Calculated properties

According to r2SCAN meta-GGA, Y2H3O (P-4m2, No. 115) has a density of 4.44 g/cc, a formation energy with respect to competing phases of 86 meV/atom, a cohesive energy (E_coh) of 4.58 eV atom⁻¹ and a density of states at the Fermi level of 0.38 per eV per atom.
At the an independent-particle absorption spectrum (r2SCAN+rVV10, shifted to HSE06's gap) level, BaSrTh2N4 (P-6m2) (gap: HSE06, wavelength: 589, thickness: 500) shows a calculated absorption onset relative to the band gap of 0.24 eV, a refractive index at a wavelength of 589 nm of 2.96 and a birefringence at 589 nm of 0.231.
According to phonons alone in r2SCAN, at 300 K, Sr2Mg3Ga5 (C222, No. 21) has a r2SCAN electron mean free path at room temperature of 13.4 nm.
At the DFT (PBEsol) level, Tl5Te2Br (I4/mcm, No. 140) shows a ΔE_f of -0.4 eV atom⁻¹. When it is measured, the formation enthalpy is -343.9 kJ/mol, or -0.4455 eV/atom (298 K, EMF measurements).